HSE06 gives a neutral La interstitial in CsLaPbF6 (P3) (27-atom cell) (remark: doubtful) a computed gap between filled and empty levels of 0.000 eV, a net spin moment of the cell of 0.000 μB and a largest spin moment on one atom of 0.000 μB. r2SCAN predicts that Ba2Sr7 (P-31m) has a computed gap between filled and empty levels of 0.000 eV.